When vacancy-mediated migration of Pd in orthorhombic IrSi (iridium silicide) in Pnma, no. 62 (on Ir's site, paired with a vacancy of Ir, axes b < a < c) is calculated with optB86b-vdW on r2SCAN geometries (remark: not checked against measurements; an upper bound; activation energies built on it missed their lab check), the migration energy along [010] is 2.90 eV, the upper estimate of the hopping barrier for two-dimensional migration within the (100) plane is 2.96 eV, the upper bound on the barrier to 3D long-range migration, Em is 3.00 eV and the energy of the highest solute–vacancy exchange transition state above the lowest-energy solute–vacancy pair is 2.90 eV.